Calculated properties

crystal, symmetry, functional, remark, result, observed
cubic BAs, F-43m, r²SCAN+D3, -, lattice parameter a 4.764 Å, a = 4.777 Å
antifluorite K2Se, "Fm-3m, #225", BEEF-vdW, -, lattice parameter a 7.819 Å, a = 7.692 Å (antifluorite)
PtSe2, "P-3m1, #164", RPBE, it relaxed far from the starting structure, lattice parameter a 3.778 Å; lattice parameter c 7.950 Å, "a = 3.75, c = 5.06 Å (hexagonal)"
K3Mo10O30, "C2/m, #12", DFT (PBE), -, lattice parameter a 19.177 Å; unit-cell parameter b 7.577 Å; lattice parameter c 10.319 Å; angle β between lattice vectors a and c 120.24 degrees, -